Calculated properties

| compound | symmetry | case | method | remark | result |
|---|---|---|---|---|---|
| wurtzite AlN | P63mc | Ge on Al's site next to a vacancy of Al, charge +1, spin 3/2, about Cs symmetry, nucleus: N with 1 Ge at 1.81 Å and 2 Al at 1.85 Å, 3.41 Å from the atom with the most spin | DD-PBE0 on HSE06 geometries | - | ¹⁴N Fermi contact hyperfine constant 6.12 MHz; ¹⁴N anisotropic hyperfine constant b (A∥ = a + 2b) 2.59 MHz; quadrupolar coupling constant CQ for nitrogen-14 1.94 MHz; ∫(ρ↑ − ρ↓) dV over the atom's Voronoi cell 0.157 electrons |
| wurtzite GaN | P63mc | Mg on Ga's site next to interstitial F, charge -1, spin 1/2, about Cs symmetry, nucleus: N with 4 Ga at 1.94 to 1.96 Å, 2.77 Å from the atom with the most spin | HSE06 | - | ¹⁴N Fermi contact hyperfine constant 13.4 MHz; ¹⁴N anisotropic hyperfine constant b (A∥ = a + 2b) 4.01 MHz; quadrupolar coupling constant CQ for nitrogen-14 0.22 MHz; asymmetry of the EFG tensor 0.01; ∫(ρ↑ − ρ↓) dV over the atom's Voronoi cell 0.073 electrons; local s-channel spin population (PAW-sphere projection) 0.006 electrons |
| β-silicon nitride | - | Cd dopant on a Si site, charge 0, spin 1, about Cs symmetry, nucleus: N with 2 Si at 1.64 to 1.66 Å and 1 Cd at 2.03 Å, 3.41 Å from the atom with the most spin, mean of 2 alike | HSE06 | - | ¹⁴N Fermi contact hyperfine constant 1.40 MHz; ¹⁴N anisotropic hyperfine constant b (A∥ = a + 2b) 1.30 MHz; quadrupolar coupling constant CQ for nitrogen-14 -1.60 MHz; asymmetry of the EFG tensor 0.03; ∫(ρ↑ − ρ↓) dV over the atom's Voronoi cell 0.049 electrons; local s-channel spin population (PAW-sphere projection) 0.002 electrons |
| h-boron nitride | P63/mmc, No. 194 | N antisite on the B site paired with a missing B atom, at the measured lattice, charge +1, spin 1, about C2v symmetry, nucleus: N with 1 N at 1.39 Å and 2 B at 1.47 to 1.48 Å, 1.39 Å from the atom with the most spin, mean of 2 alike | r²SCAN on HSE06 geometries | in a test radical the isotropic part was over 25% off the all-electron value | ¹⁴N Fermi contact hyperfine constant 1.40 MHz; ¹⁴N anisotropic hyperfine constant b (A∥ = a + 2b) 2.68 MHz |